DFT results

PBEsol predicts that ordered In$_{0.5}$Al$_{0.5}$N [R3m] (biaxial ε$_∥$ = +3%, (0001) plane) has a volume of 13.5 Å³/atom.